Calculated properties

- LaAg3SnO5 (P-1): r²SCAN+rVV10 density 7.00 g/cm³, energy above competing phases 146 meV/atom, cohesive energy 4.66 eV/atom